* YGa0.75Sc0.25O3/LaAl0.75Ga0.25O3 on YGa0.75Sc0.25O3(001): a dielectric-dependent hybrid with spin–orbit coupling valence-band offset (first layer minus the second layer) -0.137 eV, calculated band gap E<sub>g</sub> of the first layer 6.809 eV, calculated band gap E<sub>g</sub> of the second layer 6.017 eV
* In<sub>0.5</sub>Ga<sub>0.5</sub>Sb/AlSb heterojunction on In<sub>0.5</sub>Ga<sub>0.5</sub>Sb(001): HSE06 with spin–orbit coupling conduction-band offset (second layer minus the first layer) 0.632 eV, valence-band offset (first layer minus the second layer) 0.369 eV, calculated band gap E<sub>g</sub> of the first layer 0.241 eV, calculated band gap E<sub>g</sub> of the second layer 1.242 eV
* 1L-PtSTe/1L-MoSe<sub>2</sub>: r2SCAN+rVV10 interlayer adhesion energy 16.03 meV/Å², d<sub>interlayer</sub> 3.712 Å, interfacial dipole step ΔV -0.07 eV
* GaN(000-1) contacted by Zr<sub>2</sub>Ni: r2SCAN with HSE06 band edges (remark: this method failed its lab check) electron injection barrier 0.02 eV, hole injection barrier 3.13 eV
* WB on ZnSe(001): r2SCAN with HSE06 band edges (remark: this method failed its lab check) electron injection barrier 1.78 eV, hole injection barrier 0.51 eV
* SiGe(110)/AlGaAs<sub>2</sub>(112) [zincblende (110)], fit 2: r2SCAN+rVV10 work of separation per unit interface area 2.31 J m-2, minimum film–substrate interatomic distance 2.39 Å, interface dipole potential step 0.30 eV
* GaN(000-1) contacted by LaNi<sub>3</sub>: r2SCAN areal energy density of the interface 1.07 J m-2
* Ta-terminated ε-TaN-structured TaN(0001) covered by Pd(111): r2SCAN+rVV10 (remark: this method failed its lab check) interface separation energy 5.74 J m-2, work of adhesion W<sub>ad</sub> (at most 2γ_metal) 3.78 J m-2, contact angle θ 0 deg
* P63/mmc Sc2O2S(0001) on Fm-3m ZrO2(111): r2SCAN+rVV10 with HSE06 band edges valence-band offset (film minus the substrate) 1.21 eV, conduction-band offset (film minus the substrate) -0.54 eV
* Ti<sub>5</sub>Al<sub>2</sub>C<sub>3</sub>(0001)/PbI<sub>2</sub>(0001) [4H polytype]: r2SCAN+rVV10 shortest distance across the interface 2.68 Å, interface dipole barrier -0.47 eV
* Ti<sub>2</sub>AlC(0001)/Ga<sub>2</sub>AsP(112) [zincblende (110)]: r2SCAN+rVV10 shortest distance across the interface 2.41 Å, interface dipole barrier 0.30 eV
* GaAs(110) contacted by ScPd: r2SCAN with HSE06 band edges (remark: this method failed its lab check) electron injection barrier 0.51 eV, hole injection barrier 0.72 eV